Ge dangling bond (backed by two Ge and one Si) with N in place of the Ge near the interface of SiO2 on relaxed Si0.25Ge0.75(001), Si0.25Ge0.75 side of interface 2, d = 0.5 Å
functional: DFT-HSE06
remark: one site in one model; this method missed its lab check
transition level above valence band of Si0.25Ge0.75 (0/-1): 0.81 eV
transition level above valence band of Si0.25Ge0.75 (-1/-2): 0.82 eV